Computed values

[r2SCAN] HfNb₂Fe in Cmcm, orthorhombic: plasma frequency = 3.52 eV, rms Fermi velocity = 3.00 ×10⁵ m/s, resistivity times mean free path = 13.1 ×10⁻¹⁶ Ω m², lowest plasma frequency = 2.75 eV, highest plasma frequency = 4.68 eV, resistivity times mean free path along best axis = 7.72 ×10⁻¹⁶ Ω m²